Computed values

Ag at a Σ = 13 (431)[-111] symmetric tilt GB in face-centred cubic Cu (solute coverage of one atom per 0.98 nm²) was studied in r2SCAN (remark: not checked against measurements), where its energy change on moving the solute from a substitutional site in bulk Cu to its most stable site on either fracture surface equals -0.86 eV.

Within r2SCAN, F at the Cu/TaN coincidence phase boundary, (111) plane of Cu against the Ta-terminated (0001) plane of WC-type TaN (1 solute per 0.66 nm², 4:3 surface unit cell match, twist angle 30°, TaN strain -0.6% and -0.6%) (remark: not checked against measurements; an idealized interface, with no sites tried inside the TaN; the two sides sheared, so it depends on the coverage; the host has moments that may be an artifact; the conductor would break within itself first) is found to have a free-surface segregation energy of a solute from a substitutional site in bulk Cu to the TaN fracture surface (negative if bound) of -4.45 eV.

Ru segregant at the N-terminated Cu(111)/TiN(111) coincidence interface (1 solute per 0.66 nm², 4:3 surface unit cell match, twist angle 30°, TiN strain -2.4% and -2.4%) was studied in r2SCAN (remark: not checked against measurements; an idealized interface, with no sites tried inside the TiN; the two sides sheared, so it depends on the coverage), where its solute segregation energy to the free Cu fracture surface relative to a substitutional site in bulk Cu (negative if bound) equals 0.15 eV.